When double perovskite Ba2YSbO6 (Fm-3m) is calculated with r2SCAN meta-GGA, the energy separation to the next conduction band at the CBM is 0.51 eV, the minimum splitting between the top two valence bands near the VBM is 0.00 eV, the smallest principal effective mass of holes is 2.19 m_e, the hole effective mass in the heaviest direction is 2.19 m_e, the absolute VBM offset between spin channels is 0.00 eV and the energy separation to the next band at the valence band maximum is 0.00 eV. We ran r2SCAN+rVV10 on KBaBiWO6 (F-43m) and found that its energy separation to the next conduction band at the CBM is 0.39 eV, its minimum splitting between the top two valence bands near the VBM is 1.40 eV, its smallest principal effective mass of holes is 0.34 m_e, its hole effective mass in the heaviest direction is 0.34 m_e, its absolute VBM offset between spin channels is 0.00 eV and its energy separation to the next band at the valence band maximum is 1.53 eV. We ran r2SCAN+rVV10 on beta-Al2TiO5 (Cmcm) and found that its energy separation to the next conduction band at the CBM is 0.21 eV, its minimum splitting between the top two valence bands near the VBM is 0.27 eV, its smallest principal effective mass of holes is 0.71 m_e, its hole effective mass in the heaviest direction is 2.97 m_e, its absolute VBM offset between spin channels is 0.00 eV and its energy separation to the next band at the valence band maximum is 0.34 eV. When BaLa2O4 (Fd-3m) is calculated with r2SCAN+rVV10, the energy separation to the next conduction band at the CBM is 0.29 eV, the minimum splitting between the top two valence bands near the VBM is 0.00 eV, the smallest principal effective mass of holes is 1.71 m_e, the hole effective mass in the heaviest direction is 1.71 m_e, the absolute VBM offset between spin channels is 0.00 eV and the energy separation to the next band at the valence band maximum is 0.00 eV. We ran r2SCAN+rVV10 on ZnHfF6 (Fm-3m) and found that its energy separation to the next conduction band at the CBM is 0.97 eV, its minimum splitting between the top two valence bands near the VBM is 0.00 eV, its smallest principal effective mass of holes is 1.48 m_e, its hole effective mass in the heaviest direction is 1.48 m_e, its absolute VBM offset between spin channels is 0.00 eV and its energy separation to the next band at the valence band maximum is 0.00 eV. When ZnGeO3 ilmenite is calculated with r2SCAN meta-GGA, the energy separation to the next conduction band at the CBM is 3.75 eV, the minimum splitting between the top two valence bands near the VBM is 0.00 eV, the smallest principal effective mass of holes is 1.85 m_e, the hole effective mass in the heaviest direction is 4.46 m_e, the absolute VBM offset between spin channels is 0.00 eV and the energy separation to the next band at the valence band maximum is 0.33 eV. We ran r2SCAN+rVV10 on La3ScO6 (R-3) and found that its energy separation to the next conduction band at the CBM is 0.21 eV, its minimum splitting between the top two valence bands near the VBM is 0.00 eV, its smallest principal effective mass of holes is 5.39 m_e, its hole effective mass in the heaviest direction is 5.93 m_e, its absolute VBM offset between spin channels is 0.00 eV and its energy separation to the next band at the valence band maximum is 0.17 eV. We ran r2SCAN+rVV10 on Ag2Al2SeS3 (C2) and found that its energy separation to the next conduction band at the CBM is 0.73 eV, its minimum splitting between the top two valence bands near the VBM is 0.19 eV, its smallest principal effective mass of holes is 1.43 m_e, its hole effective mass in the heaviest direction is 2.35 m_e, its absolute VBM offset between spin channels is 0.00 eV and its energy separation to the next band at the valence band maximum is 0.46 eV. When BiSc3S6 (C2/c) is calculated with r2SCAN+rVV10, the energy separation to the next conduction band at the CBM is 0.68 eV, the minimum splitting between the top two valence bands near the VBM is 0.18 eV, the smallest principal effective mass of holes is 0.47 m_e, the hole effective mass in the heaviest direction is 3.20 m_e, the absolute VBM offset between spin channels is 0.00 eV and the energy separation to the next band at the valence band maximum is 0.42 eV. When LuGaO3 (P6_3cm) is calculated with r2SCAN+rVV10, the energy separation to the next conduction band at the CBM is 1.31 eV, the minimum splitting between the top two valence bands near the VBM is 0.00 eV, the smallest principal effective mass of holes is 4.56 m_e, the hole effective mass in the heaviest direction is 7.23 m_e, the absolute VBM offset between spin channels is 0.00 eV and the energy separation to the next band at the valence band maximum is 0.01 eV. When melilite-type Ba2ZnGe2O7 is calculated with r2SCAN+rVV10, the energy separation to the next conduction band at the CBM is 2.16 eV, the minimum splitting between the top two valence bands near the VBM is 0.06 eV, the smallest principal effective mass of holes is 3.43 m_e, the hole effective mass in the heaviest direction is 5.25 m_e, the absolute VBM offset between spin channels is 0.00 eV and the energy separation to the next band at the valence band maximum is 0.34 eV. We ran r2SCAN+rVV10 on CuCdAlTe3 (Cm) and found that its energy separation to the next conduction band at the CBM is 0.98 eV, its minimum splitting between the top two valence bands near the VBM is 0.20 eV, its smallest principal effective mass of holes is 0.19 m_e, its hole effective mass in the heaviest direction is 22.95 m_e, its absolute VBM offset between spin channels is 0.00 eV and its energy separation to the next band at the valence band maximum is 0.25 eV. We ran r2SCAN meta-GGA on BaCu2GeS4 (P3_121) and found that its energy separation to the next conduction band at the CBM is 0.62 eV, its minimum splitting between the top two valence bands near the VBM is 0.00 eV, its smallest principal effective mass of holes is 0.92 m_e, its hole effective mass in the heaviest direction is 3.93 m_e, its absolute VBM offset between spin channels is 0.00 eV and its energy separation to the next band at the valence band maximum is 0.03 eV. We ran r2SCAN meta-GGA on TbH2Br (R-3m) and found that its energy separation to the next conduction band at the CBM is 0.84 eV, its minimum splitting between the top two valence bands near the VBM is 1.64 eV, its smallest principal effective mass of holes is 0.18 m_e, its absolute VBM offset between spin channels is 0.00 eV and its energy separation to the next band at the valence band maximum is 1.98 eV. When andalusite (Al2SiO5) is calculated with r2SCAN meta-GGA, the energy separation to the next conduction band at the CBM is 2.11 eV, the minimum splitting between the top two valence bands near the VBM is 0.05 eV, the smallest principal effective mass of holes is 2.43 m_e, the hole effective mass in the heaviest direction is 11.85 m_e, the absolute VBM offset between spin channels is 0.00 eV and the energy separation to the next band at the valence band maximum is 0.17 eV. We ran r2SCAN meta-GGA on hexagonal ZnTiO3 and found that its energy separation to the next conduction band at the CBM is 0.39 eV, its minimum splitting between the top two valence bands near the VBM is 0.00 eV, its smallest principal effective mass of holes is 1.70 m_e, its hole effective mass in the heaviest direction is 1.83 m_e, its absolute VBM offset between spin channels is 0.00 eV and its energy separation to the next band at the valence band maximum is 0.56 eV. When Ba2Sc2O5 (Pbam) is calculated with r2SCAN meta-GGA, the energy separation to the next conduction band at the CBM is 0.16 eV, the minimum splitting between the top two valence bands near the VBM is 0.00 eV, the smallest principal effective mass of holes is 2.67 m_e, the hole effective mass in the heaviest direction is 26.72 m_e, the absolute VBM offset between spin channels is 0.00 eV and the energy separation to the next band at the valence band maximum is 0.00 eV. We ran r2SCAN meta-GGA on monoclinic Cu2SiS3 (Cc) and found that its energy separation to the next conduction band at the CBM is 0.62 eV, its minimum splitting between the top two valence bands near the VBM is 0.06 eV, its smallest principal effective mass of holes is 0.68 m_e, its hole effective mass in the heaviest direction is 2.82 m_e, its absolute VBM offset between spin channels is 0.00 eV and its energy separation to the next band at the valence band maximum is 0.13 eV. When Sc2(CN2)3 (R-3c) is calculated with r2SCAN meta-GGA, the energy separation to the next conduction band at the CBM is 0.19 eV, the minimum splitting between the top two valence bands near the VBM is 0.00 eV, the smallest principal effective mass of holes is 1.26 m_e, the hole effective mass in the heaviest direction is 4.77 m_e, the absolute VBM offset between spin channels is 0.00 eV and the energy separation to the next band at the valence band maximum is 0.07 eV. When Tl2PbCr2O8 (R-3m) is calculated with r2SCAN+rVV10, the energy separation to the next conduction band at the CBM is 0.00 eV, the minimum splitting between the top two valence bands near the VBM is 0.33 eV, the smallest principal effective mass of holes is 1.45 m_e, the hole effective mass in the heaviest direction is 5.59 m_e, the absolute VBM offset between spin channels is 0.00 eV and the energy separation to the next band at the valence band maximum is 0.92 eV. We ran r2SCAN+rVV10 on Ho3CrO6 (R-3) and found that its energy separation to the next conduction band at the CBM is 0.25 eV, its minimum splitting between the top two valence bands near the VBM is 0.00 eV, its smallest principal effective mass of holes is 6.29 m_e, its hole effective mass in the heaviest direction is 6.70 m_e, its absolute VBM offset between spin channels is 0.16 eV and its energy separation to the next band at the valence band maximum is 0.23 eV. When K6Si2O7 (P2_1/c) is calculated with r2SCAN+rVV10, the energy separation to the next conduction band at the CBM is 1.78 eV, the minimum splitting between the top two valence bands near the VBM is 0.00 eV, the smallest principal effective mass of holes is 7.47 m_e, the hole effective mass in the heaviest direction is 47.46 m_e, the absolute VBM offset between spin channels is 0.00 eV and the energy separation to the next band at the valence band maximum is 0.11 eV. We ran r2SCAN+rVV10 on wurtz-stannite Cu2CdSiS4 and found that its energy separation to the next conduction band at the CBM is 0.73 eV, its minimum splitting between the top two valence bands near the VBM is 0.08 eV, its smallest principal effective mass of holes is 0.57 m_e, its hole effective mass in the heaviest direction is 2.58 m_e, its absolute VBM offset between spin channels is 0.00 eV and its energy separation to the next band at the valence band maximum is 0.14 eV. When Zn2TeO5 (C2/c) is calculated with r2SCAN+rVV10, the energy separation to the next conduction band at the CBM is 2.78 eV, the minimum splitting between the top two valence bands near the VBM is 0.22 eV, the smallest principal effective mass of holes is 1.36 m_e, the hole effective mass in the heaviest direction is 14.14 m_e, the absolute VBM offset between spin channels is 0.00 eV and the energy separation to the next band at the valence band maximum is 0.45 eV.